α-Al2O3 (R-3c, #167), Zr atom occupying an Al lattice site adjacent to a H interstitial, charge -1, spin 1/2, about C1 symmetry, nucleus: Al with 6 O at 1.82 to 1.98 Å, 3.63 Å from the atom with the most spin; DD-PBE0 on HSE06 geometries; quadrupole coupling constant C_Q(²⁷Al) -3.63 MHz; Voronoi atomic spin population ρ 0.003 electrons